Simulation summary

Within r²SCAN, ZnCoSc2 in P4/mmm (remark: metallic, and in good metals electrons carry most of the heat) is found to have a bulk over shear modulus of 1.66, a longitudinal sound speed of 5.53 km/s, a transverse sound speed of 3.19 km/s, a mean sound speed of 3.55 km/s, a Debye temperature of 409 K and a minimum lattice thermal conductivity of 1.0 W/(m K). Within r²SCAN, Sr2PaS5H in Cmc21 is found to have a bulk over shear modulus of 1.77, a longitudinal sound speed of 3.97 km/s, a transverse sound speed of 2.26 km/s, a mean sound speed of 2.51 km/s, a Debye temperature of 260 K and a minimum lattice thermal conductivity of 0.57 W/(m K).